Calculations on chalcopyrite CuGaTe<sub>2</sub> [I-42d, tetragonal] with PET-OMAD-S (machine-learned potential) yield a mean atomic volume of 26.9 A^3/atom.

Calculations on Tl<sub>3</sub>B<sub>2</sub>Ta<sub>2</sub>NbO<sub>12</sub> [Amm2, orthorhombic] with SevenNet-l3i5 (machine-learned potential) yield a mean atomic volume of 13.9 A^3/atom.